Computed values

Within r2SCAN on r2SCAN+rVV10 geometries, an I atom (in H2ISi; bonded to Si) of reacted SiH2I2 (split into FH2ISi (with F from the slab, with no bond to the surface) and I (on Zn)) on fluorinated wurtzite ZnO(10-10), with 11.9 F per nm² (coverage 0.75 per nm²) (remark: the surface is metastable, as it has a lower form; other products may be lower) is found to have a Bader charge on I in the ground state of -0.57 e, a QTAIM charge of I in the presence of the core hole, including the hole's charge of 0.15 e and a change in adsorbate Bader electron population from the ground state to the core-hole state (overestimates electron transfer) of 0.15.